According to HSE, V₄Ru₄Ir₅ (100) in I4/m (9.7 Å thick) has a DOS near EF (about ±0.2 eV) of 0.684 states/eV per atom.